Within PET-OMAD-S (machine-learned potential), a neutral Nb antisite on the Ta site (Nb<sub>Ta</sub>) (site 2 of 2) in rhombohedral V<sub>2</sub>NbTa<sub>2</sub>C<sub>5</sub> (space group R3m, no. 160) (40-atom supercell, elemental reference states) is found to have a defect formation enthalpy ΔH<sub>f</sub> of 0.11 eV.
Within DFT (r2SCAN), the (101) surface of Hf4GeSi (space group P4/mcc) (10.2 Å film) is found to have a vacuum work function of 3.46 eV.
Within hybrid DFT (HSE06), Zr substituting for Hf (site 3 of 3) in Hf3NbMo2N6 (space group R3) (1 in 12) is found to have a near-Fermi-level density of states (DOS, window half-width ≈ 0.4 eV) of 0.209 states/eV per atom.
a tetragonal Rb<sub>4</sub>GaI<sub>5</sub>(110) slab (space group I4, no. 79) (15.9 Å thick) was studied in DFT (r2SCAN), where its electron affinity χ equals 1.19 eV.
Within PET-OMAD-S+D3(BJ) (machine-learned potential), monoclinic AsSBr (space group P2<sub>1</sub>/m, no. 11) (remark: without LO-TO splitting) is found to have a highest Γ-point phonon frequency of 334 cm-1.
Within rev-vdW-DF2, triclinic Lu<sub>3</sub>Sb<sub>3</sub>TeO<sub>12</sub> (space group P1, no. 1) is found to have a direction-averaged hole mass m<sub>h</sub> (harmonic mean) of 1.905 m₀ and a formation energy referenced to the R-3 phases of Sb<sub>6</sub>TeO<sub>12</sub> and Lu<sub>6</sub>TeO<sub>12</sub> of 30.08 meV per atom.
Within DFT (r2SCAN), Ag substituting for Cu (next to 2 Cu and 10 Pd) in Pd5Cu3 (space group Cmmm) (1 in 12) is found to have a substitution energy E<sub>sub</sub> of 0.28 eV.
a rhombohedral Ti<sub>2</sub>PdN(11-20) slab (space group R-3m, no. 166) (5.9 Å thick) was studied in DFT (PBEsol), where its near-Fermi-level density of states (DOS, window half-width ≈ 0.2 eV) equals 0.808 states/eV per atom.
rhombohedral CdGaSbTe (space group R3m, no. 160) was studied in HSE12, where its calculated largest energy gap near the Fermi level equals 0.997 eV and its calculated energy gap between occupied and unoccupied states equals 0.997 eV.
A neutral La vacancy (site 1 of 2) in NaLa2TaO6 (space group R3) (30-atom cell) was studied in DFT (PBEsol) (remark: doubtful: the cell, or its vacuum, may be too small for this result), where its maximum site-projected spin moment equals 0.929 Bohr magnetons.
Within DFT (r2SCAN), a neutral vacant N site (VN) (site 4 of 7) in monoclinic Ga<sub>4</sub>Al<sub>4</sub>N<sub>7</sub>P (space group Cm, no. 8) (32-atom supercell) is found to have a calculated energy gap between occupied and unoccupied states of 0.000 eV.
an orthorhombic AuSb(001) slab (space group Pnma, no. 62) (11.2 Å thick) was studied in SevenNet-l3i5 (machine-learned potential), where its surface energy γ equals 0.22 J/m².